First-principles data

* Ru substituting for Mo at the (112)[1-10] symmetric tilt grain boundary in C11b MoSi2, 1.22 solute atoms per nm²: r2SCAN shortest ruthenium-silicon distance 2.43 Å, shortest ruthenium-molybdenum distance 3.08 Å, QTAIM (Bader) atomic charge of the Ru solute -0.74 e, grain boundary expansion relative to the clean boundary, measured along the boundary normal 0.00 Å